Computed values

crystal & space group & system & theory & density of states within about 0.2 eV of the Fermi energy [states/eV per atom] & spin polarization around the Fermi energy [%] & max. atomic spin moment m$_{s}$ [μB] \\
\hline
VNbSe4 & Cmmm & -2% biaxial strain in the (001) plane & MS2 & 0.558 & 47.86 & 1.440 \\